Calculated properties

| Crystal | Space group | System | Theory | Remark | Result |
|---|---|---|---|---|---|
| tetragonal LiIn4Se5 | I4/m | - | DFT (PBEsol) | - | Allen–Dynes logarithmic average frequency 11.2 meV; λL (clean limit) 57 nm; superconducting coherence length in the clean limit 249 nm; spread of SC gap Δ(k) over the FS 20 %; λep⟨(ħω)²⟩ 102 meV² |
| orthorhombic CaMo2O4 | Pnma | temperature: 300 | r²SCAN+U | - | r2SCAN+U BTE 4ph share of heat-carrying phonon scattering at T = 300 K 6.6 %; Λ50 (r2SCAN+U phonon BTE, 300 K) 31.5 nm |
| tetragonal LaMg12 | I4/mmm | - | r2SCAN meta-GGA | - | atomic volume 24.2 Å^3/atom |
| Tl2PbTe3 | P-3m1 | - | r²SCAN+rVV10 | - | magnetic moment per atom 0.00 μB per atom |
| monoclinic Ge2As2S7 | Pc | - | r2SCAN meta-GGA | - | ρ 2.60 g/cc; signed distance to the hull of all other phases (positive above) 37 meV/atom; cohesive energy 3.37 eV atom⁻¹ |
| orthorhombic CsBiUO6 | Imma | temperature: 900, bands: hse06, carriers: electrons, doping: 19 | AMSET without the carriers' screening of phonons (r²SCAN's bands fitted to HSE06's, with spin-orbit coupling) | - | thermoelectric power from AMSET for 10¹⁹ electrons/cm³ at 900 K -466 μV/K; n-type PF_max at 900 K calculated with AMSET 1.4 μW/(cm K²); (S²σ)_max along the best-performing axis (n-type, T = 900 K, AMSET) 3.6 μW/(cm K²); thermoelectric power factor (PF) anisotropy ratio, best/worst axis, with electron doping optimised for the best axis (AMSET, T = 900 K) 21.9; maximum n-type thermoelectric figure of merit at 900 K for an assumed κL 0.12 |
| trigonal Sb2Te | P-3m1 | - | r²SCAN+D4, from the Fermi surface | - | directionally averaged Drude plasma energy 8.96 eV |
| orthorhombic Nb6Si5 | Ibam | (010) surface plane | r2SCAN meta-GGA | - | surface energy per unit area 2.07 J/m2 |
| orthorhombic K5AlO4 | Pbca | temperature: 300 | r2SCAN meta-GGA | - | lattice thermal conductivity along the c axis at 300 K (BTE, r2SCAN) 0.83 W m-1 K-1 |
| Cu2MgO4 | Pca21 | - | r2SCAN meta-GGA | - | bulk modulus B0 123 GPa |
| tetragonal Ni3ZnAl2 | P4/mmm | - | r2SCAN meta-GGA | - | shear modulus μ 66 GPa; Young's modulus 177 GPa |
| trigonal ScAl3N3 | P3m1 | - | r2SCAN meta-GGA | - | ρ 3.33 g/cc; cohesive energy 5.61 eV atom⁻¹; electronic density of states at the Fermi level N(EF) 0.178 per eV per atom |
| orthorhombic perovskite CaCoO3 | - | (010) surface plane | r2SCAN meta-GGA | - | surface energy per unit area 0.97 J/m2 |
| Ta2CN | P4/mmm | - | r²SCAN, from the Fermi surface | - | directionally averaged Drude plasma energy 9.39 eV |
| VFe2Al3 | P-3m1 | - | r2SCAN meta-GGA | - | magnetic moment per atom 0.00 μB per atom |
| tetragonal Be2SnGeP4 | I-4 | (001) surface plane | r2SCAN meta-GGA | may be polar | surface energy per unit area 1.15 J/m2 |
| triclinic SmAc3Be4O10 | P1 | (1-11) surface plane | r2SCAN meta-GGA | - | surface energy per unit area 1.19 J/m2 |
| rhombohedral ScZr4C4O | R3m | - | r2SCAN meta-GGA | - | shear modulus μ 147 GPa; Young's modulus 357 GPa |
| orthorhombic lanthanum vanadium trioxide | Pnma | - | derived from displacements and Berry phases for the dielectric response (r²SCAN+U) | - | mean polar phonon frequency 196 1/cm |
| trigonal Ra2SiO4 | P-3m1 | - | r2SCAN meta-GGA | - | ε∞ (r2SCAN) 3.28 |
| rhombohedral disilicon trioxide | R-3c | - | r2SCAN meta-GGA | - | bulk modulus B0 39 GPa |
| Ni2SbTe2 | P63/mmc | - | r²SCAN+rVV10 | - | shear modulus μ 26 GPa; Young's modulus 67 GPa |
| monoclinic lithium metavanadate | Cc | - | r²SCAN, for one domain at 0 K | - | abs(d33) 1.0 pC/N |
| RaNbO3 | P63/mmc | - | r2SCAN meta-GGA | - | bulk modulus B0 151 GPa |